Computed values

r2SCAN gives BaAu3 [R-3m] an interband imaginary permittivity ε″ at 0.5 eV of 14, an interband imaginary permittivity ε″ at 0.75 eV of 41, an interband imaginary permittivity ε″ at 1 eV of 34, an interband imaginary permittivity ε″ at 1.25 eV of 29, an interband imaginary permittivity ε″ at 1.5 eV of 17 and an interband imaginary permittivity ε″ at 2 eV of 8.0.